HSE06 on r2SCAN geometries predicts that an O atom (bonded to 3 Ga; 3.93 Å from the defect) at interstitial H (charge -1; as H on metal; nearest metals Zn at 1.7 Å, Zn at 1.8 Å, Ga at 3.3 Å, In at 3.5 Å and In at 3.6 Å) in amorphous InGaZnO4 of low density (5.24 g/cm³) (remark: such values missed their lab check; a learned potential made the glass; usually not the lowest form at this charge; includes a lasting rearrangement of the glass) has a quadrupole coupling C_Q of ¹⁷O of 5.38 MHz.